DFT results

compound	case	theory	remark	result
bare RuO2(110)	ordered monolayer of the sulfonic acid C8H18O3S (R-SO3H → RSO3* + H*, R = octyl, H* on a surface anion), 2.55 molecules per nm², 1 per cell	rev-vdW-DF2	this kind of calculation missed its lab check; r2SCAN+rVV10's magnetism here may be an artefact; such changes were mostly too negative; without spin, though the layer may be magnetic	work function change upon coating -1.11 eV
bare Ru(0001)	ordered monolayer of the sulfonic acid C10H5F17O3S (R-SO3H → RSO3* + ½ H2, R = 1H,1H,2H,2H-perfluorodecyl), 3.17 molecules per nm², 2 per cell	rev-vdW-DF2	this kind of calculation missed its lab check; such changes were mostly too negative	work function change upon coating -0.83 eV
bare GaN(10-10) surface	ordered monolayer of the thiol C10H5F17S (R-SH → RS* + H*, R = 1H,1H,2H,2H-perfluorodecyl, H* on a surface anion), Γ = 2.43 molecules nm⁻², 2/cell	r2SCAN+rVV10 on rev-vdW-DF2 geometries	this kind of calculation missed its lab check; such changes were mostly too negative	change in work function after coating, taken as the vacuum-level step with band bending neglected 0.26 eV
pristine (110) surface of rutile TiO2	ordered monolayer of the thiol C11H22S (R-SH → RS* + H*, R = undec-10-enyl, H* on a surface anion), Γ = 3.49 molecules nm⁻², 2/cell	optB88-vdW on rev-vdW-DF2 geometries	this kind of calculation missed its lab check; sensitive to the slab's thickness; such changes were mostly too negative; protons moved, so the layer isn't quite the equation's product	change in work function after coating, taken as the vacuum-level step with band bending neglected -1.02 eV
bare (111)-oriented platinum surface	ordered monolayer of the carboxylic acid C7H6O2 (R-COOH → RCOO* + ½ H2, R = phenyl), Γ = 5 molecules nm⁻², 2/cell	BEEF-vdW on rev-vdW-DF2 geometries	this kind of calculation missed its lab check; such changes were mostly too negative	work function change upon coating -2.18 eV
bare (110)-oriented tungsten surface	ordered monolayer of the carboxylic acid C8H8O2 (R-COOH → RCOO* + ½ H2, R = benzyl), Γ = 4.72 molecules nm⁻², 2/cell	rev-vdW-DF2	this kind of calculation missed its lab check; such changes were mostly too negative; a carboxylate has bent over, and binds through its carbon too	work function change upon coating -1.46 eV
bare Rh(111)	ordered monolayer of the phosphonic acid C6H7O3P (R-PO(OH)2 → RPO3* + H2, R = phenyl), 3.22 molecules per nm², 1 per cell	rev-vdW-DF2	this kind of calculation missed its lab check; such changes were mostly too negative	work function change upon coating -1.14 eV
bare Au(111)	ordered monolayer of the amine C6H7N (R-NH2 → RNH2*, R = phenyl), 4.58 molecules per nm², 2 per cell	rev-vdW-DF2	this kind of calculation missed its lab check; such changes were mostly too negative; without the herringbone reconstruction; no molecule is bonded to the surface	work function change upon coating -0.79 eV
bare tetragonal SrTiO3(001), TiO2-ended	ordered monolayer of the carboxylic acid C19H38O2 (R-COOH → RCOO* + H*, R = octadecyl, H* on a surface anion), 4.95 molecules per nm², 3 per cell	rev-vdW-DF2	this kind of calculation missed its lab check; such changes were mostly too negative	change in work function after coating, taken as the vacuum-level step with band bending neglected -0.79 eV
bare (0001)-oriented rhenium surface	ordered monolayer of the carboxylic acid C19H38O2 (R-COOH → RCOO* + ½ H2, R = octadecyl), Γ = 3.81 molecules nm⁻², 1/cell	rev-vdW-DF2	this kind of calculation missed its lab check; such changes were mostly too negative	work function change upon coating -1.72 eV
bare NiAl(110)	ordered monolayer of the carboxylic acid C7HF5O2 (R-COOH → RCOO* + ½ H2, R = pentafluorophenyl), 2.89 molecules per nm², 1 per cell	r2SCAN+rVV10 on rev-vdW-DF2 geometries	this kind of calculation missed its lab check; such changes were mostly too negative	work function change upon coating -0.50 eV
bare (110)-oriented molybdenum surface	ordered monolayer of the thiol C11H25NS (R-SH → RS* + ½ H2, R = 11-aminoundecyl), Γ = 3.58 molecules nm⁻², 1/cell	r2SCAN+rVV10 on rev-vdW-DF2 geometries	this kind of calculation missed its lab check; such changes were mostly too negative	work function change upon coating -2.46 eV
(001) face of bare monoclinic ZrO2	ordered monolayer of the phosphonic acid C10H6F17O3P (R-PO(OH)2 → RPO3H* + H*, R = 1H,1H,2H,2H-perfluorodecyl, H* on a surface anion), Γ = 1.86 molecules nm⁻², 1/cell	rev-vdW-DF2	this kind of calculation missed its lab check; such changes were mostly too negative; the surface may rebuild to a lower form; protons moved, so the layer isn't quite the equation's product; includes a rearrangement of the surface; the reference surface relaxed to a lower form	change in work function after coating, taken as the vacuum-level step with band bending neglected -0.59 eV
bare rutile GeO2(110)	ordered monolayer of the alcohol C10H5F17O (R-OH → RO* + H*, R = 1H,1H,2H,2H-perfluorodecyl, H* on a surface anion), 2.24 molecules per nm², 2 per cell	rev-vdW-DF2	this kind of calculation missed its lab check; sensitive to the slab's thickness; such changes were mostly too negative	change in work function after coating, taken as the vacuum-level step with band bending neglected -0.68 eV
bare Ta(110)	ordered monolayer of the phosphonic acid C8H19O3P (R-PO(OH)2 → RPO3* + H2, R = octyl), 5.21 molecules per nm², 2 per cell	optB88-vdW on rev-vdW-DF2 geometries	this kind of calculation missed its lab check; such changes were mostly too negative; noisy by about 0.05 eV	work function change upon coating -2.92 eV
bare wurtzite ZnO(10-10)	ordered monolayer of the carboxylic acid C13H10O2 (R-COOH → RCOO* + H*, R = biphenyl-4-yl, H* on a surface anion), 2.39 molecules per nm², 2 per cell	BEEF-vdW on rev-vdW-DF2 geometries	this kind of calculation missed its lab check; such changes were mostly too negative	change in work function after coating, taken as the vacuum-level step with band bending neglected -0.82 eV